formula  case  theory  remark  binding energy referenced to interstitial hydrogen 7.0 Å inside the silicon (positive when bound, Fermi level at the silicon valence band edge) [eV]  energy released on capture of an interstitial H atom from 7.0 Å inside the Si with the Fermi level midway between the VBM and CBM of Si [eV]  binding energy Eb vs. H_i located 7.0 Å into the Si (EF at the Si CBM, positive = bound) [eV]
Si dangling bond (backed by two O and one Si) with added H near the interface of SiO2 on Si(001) (model 2)  0.9 Å deep in a-SiO2, measured from interface 1  HSE06  one site in one model; the defect moves or rebonds away from this site; a lower structure may be missing; this method missed its lab check  0.55  1.68  2.08